{"formula": "TiNbAlC", "sg": "P6̄m2, hexagonal", "xc": "DFT (PBEsol)", "electronic density of states near the Fermi level (within about 0.4 eV) [states/eV per atom]": 0.345, "energy relative to the P3̄m1 ordering with 0% unlike pairs [meV atom⁻¹]": -20.36}